Calculations on MnCoPd2Ni8 (P-1) (+2.4% biaxial strain in the (001) plane, other dimensions held) with PBEsol yield a density of electronic states g(E) within roughly 0.4 eV on either side of the Fermi level of 1.375 states/eV per atom, a DOS spin polarization near EF of -54.05 %, a maximum local spin moment of 3.429 Bohr magnetons, a strain energy Es of 18.88 meV/atom and an average in-plane normal stress (+ tensile, − compressive) of 10.29 GPa.
Calculations on rhombohedral ordered Sc2Se1.5Te1.5 (R-3m) ((0001) in-plane biaxial strain of +0.75%) with HSE06+D3 yield a mean atomic volume of 27.6 Å³/atom.
Calculations on C7H6N4Te (P-1) with HSE06+D3 yield a computed bandgap energy of 2.48 eV.
With rVV10, we obtain for GeSe2 (I-42d) (+0.8% biaxial strain in the (001) plane) (remark: doubtful: it relaxed to a cell whose proportions differ from the given one's by over 8%) a harmonic mean of the directional hole effective masses of 0.338 m0, a strain energy Es of 0.110 meV/atom and an average in-plane normal stress (+ tensile, − compressive) of 0.090 GPa.
Calculations on SnMo3S2Se4Te2 (P3m1) with HSE06+D3(BJ) (remark: doubtful: it includes the strain energy of another functional's geometry) yield a formation enthalpy of -0.56 eV atom⁻¹.
With HSE06, we obtain for Zr4Au4AlGa3 (P-43m) (+2% uniaxial strain along [001]) a computed minimum vertical band gap of 0.876 eV, a median ħω of optical transitions of 3.091 eV, a strain energy Es of 2.879 meV/atom and a stress along the uniaxial loading direction (positive for tension) of 2.249 GPa.
With HSE06, we obtain for LuFeNO (P4/mmm) (spins 90° spiral) (remark: doubtful: the cells may be in different spin or electronic states, so their differences needn't come from the stated change) a ΔE vs. the FM-start solution of 169.0 meV per Fe atom.
Calculations on Cd4SSe3 (C2/m) with MACE-MPA-0 (machine-learned potential) yield a mean atomic volume of 23.0 Å³/atom.
Calculations on hexagonal InGaSe3 (P63/mmc) with PBEsol+D3(BJ) yield a computed bandgap energy of 0.00 eV.
With LDA, we obtain for tetragonal Sc2MnAuC (P4/mmm) (remark: not the ground state; doubtful; without LO-TO splitting) a maximum zone-center phonon frequency (no LO-TO splitting) of 801 cm⁻¹.
With HSE06, we obtain for tetragonal TaPt6Sn (P4/mmm) a computed bandgap energy of 0.00 eV.
Calculations on tetragonal TiW2Mn (P4/nmm) ((001) in-plane biaxial strain of +2.4%) with MGGAC yield a density of electronic states g(E) within roughly 0.2 eV on either side of the Fermi level of 0.519 states/eV per atom.
With revTPSS, we obtain for orthorhombic Cs2ZnCl3F2 (Amm2) a computed bandgap energy of 0.00 eV.
Calculations on orthorhombic In3Al2AsSb4 (Imm2) with r²SCAN yield a formation enthalpy of -0.27 eV atom⁻¹.
Calculations on PdAu2 (C2/m) (-3.6% uniaxial strain along [010]) with TM yield a density of electronic states g(E) within roughly 0.2 eV on either side of the Fermi level of 0.365 states/eV per atom.
Calculations on SnBiSbTe4 (P21/m) with LDA yield a computed bandgap energy of 0.33 eV.
Calculations on monoclinic C8H8As2Se2 (C2/c) (under an applied pressure of 3 GPa) with HSE06+D3(BJ) yield a computed minimum vertical band gap of 0.981 eV.
Calculations on monoclinic HfGeN2O (Cc) with HSE06 yield a computed bandgap energy of 4.84 eV.
Calculations on rhombohedral Au2Al2C3 (R3m) with PBEsol yield a formation enthalpy of 0.84 eV atom⁻¹.
Calculations on trigonal Ti3Re8Al (P3m1) ((0001) in-plane biaxial strain of +1.5%) with PBEsol yield a mean atomic volume of 16.1 Å³/atom.
With vdW-DF, we obtain for Fe2Pd3Ni3 (Pmmm) (-3% biaxial strain in the (001) plane) a net magnetization of 1.12 μ_B/atom.
With PBEsol, we obtain for orthorhombic Ag2TiSe3 (Cmc21) (remark: doubtful: the gap is so narrow that the bands may be inverted) a CBM effective mass of 0.97 m0.
With r²SCAN, we obtain for cubic Ta7Pd (Pm-3) a mean atomic volume of 17.9 Å³/atom.
With HSEsol, we obtain for Rh7Ag (Fm-3m) (-1.2% biaxial strain in the (001) plane) a computed bandgap energy of 0.00 eV.
Calculations on tetragonal BaIrPb (P4/nmm) with r²SCAN yield a density of electronic states g(E) within roughly 0.2 eV on either side of the Fermi level of 0.700 states/eV per atom.
With mBEEF, we obtain for hexagonal RbBeSb (P63/mmc) a harmonic mean of the directional hole effective masses of 0.308 m0.
With r²SCAN, we obtain for orthorhombic InAl4P4Sb (Imm2) (lattice parameters set to InAl4P4As values) a computed bandgap energy of 0.33 eV.
With TASK, we obtain for 1T-Gd2CCl2 (P-3m1) a maximum local spin moment of 6.783 Bohr magnetons.
With SG4, we obtain for monoclinic HfZr2S2Te4 (Cm) ((001) in-plane biaxial strain of +2.4%) a density of electronic states g(E) within roughly 0.2 eV on either side of the Fermi level of 0.177 states/eV per atom.
Calculations on hexagonal HfRuGe (P-6m2) with PET-OMAD-S (machine-learned potential) yield a mean atomic volume of 16.2 Å³/atom.
Calculations on Tl2VSCl5 (I4mm) (on the lattice of Tl2TaSCl5) with HSE06 yield a CBM effective mass of 2.57 m0.
Calculations on Heusler VFe2Al with r²SCAN (remark: without LO-TO splitting) yield a maximum zone-center phonon frequency (no LO-TO splitting) of 394 cm⁻¹.